Computed values

Q: What does HSE06 hybrid DFT give for C on Si's site next to N on C's site in 4H-SiC [P63mc] (4H polytype, charge 0, spin 1/2, on the hexagonal site of C and the quasi-cubic site of Si, about Cs symmetry, nucleus: Si with 4 C at 1.88 to 1.94 Å, 3.05 Å from the atom with the most spin, mean of 2 alike) (remark: the isotropic part lacks core polarization)?
A: The isotropic part of the ²⁹Si hyperfine tensor is -19.9 MHz and the anisotropic ²⁹Si hyperfine constant b (A∥ = a + 2b) is -1.97 MHz.